compound & symmetry & theory & remark & result \\
\hline
AuWTiHf & P4/nmm, tetragonal & DFT (r2SCAN) & - & crystallographic density D$_x$ 14.52 g/cc; E$_{coh}$ 5.76 eV atom⁻¹; Fermi-level density of states 0.857 per eV per atom \\
PbSi$_6$ & P-3m1, trigonal & DFT (r2SCAN) & - & net magnetization 0.0 μB/atom \\
HoNiPb$_{5}$ & Pm, #6 & DFT (r2SCAN) & 4f moments left out & net magnetization 0.0 μB/atom \\
SnSc$_2$Se$_5$ & C2/m, monoclinic & r²SCAN+rVV10 & - & V/N 25 Å^3/atom \\